clean Al(111), surface Al atom (bonded to 6 Al, and to F of the adsorbate; 0.4 Å above the adsorbate-free surface's top heavy atom) beside reacted hexafluorobutadiene (split into 2 × F (on Al) and C4F4 (on Al)), adsorbed at an areal density of 0.91/nm² by r2SCAN+rVV10 (remark: other products may be lower) → minimum Al–Al bond length 2.78 Å, max. Al-Al bond distance 2.90 Å, length of the Al-F bond to the adsorbed species 1.67 Å